Simulation summary

amorphous SiO$_{2}$ film surface with an areal OH density of 4.1/nm², reaction C2H5O* + H2O → EtOH + OH* at a full inhibitor layer of ethanol (bound by EtOH + OH* → C2H5O* + H2O; 3.4 per nm²), in-plane cell area 1.45 nm², pressure of the gas 10 Pa / transition-state theory on ωB97M-V//r²SCAN+rVV10 (remark: r2SCAN+rVV10 missed its lab check on layers' densities and losses; one patch of a glass that a learned potential made; the slab has a lower form) / −k$_{B}$ d ln k$_{des}$/d(1/T) of the gaseous product at 250 °C 0.50 eV / log10 of the rate coefficient for desorption of the gaseous product in s⁻¹ at 250 °C 11.4
a-Si$_{3}$N$_{4}$ with 4.3 NH$_{2}$/nm² and 4.3 NH/nm², reaction C2H3O2* + H2O → AcOH + OH* at a full inhibitor layer of acetic acid (bound by AcOH + NH2* → C2H3O2* + NH3; 4.3 per nm²), in-plane cell area 1.16 nm², pressure of the gas 10 Pa / transition-state theory on ωB97M-V//r²SCAN+rVV10 (remark: r2SCAN+rVV10 missed its lab check on layers' densities and losses; its edge-sharing tetrahedra may be unusually reactive; one patch of a glass that a learned potential made; the slab has a lower form) / −k$_{B}$ d ln k$_{des}$/d(1/T) of the gaseous product at 250 °C 0.78 eV / log10 of the rate coefficient for desorption of the gaseous product in s⁻¹ at 250 °C 10.1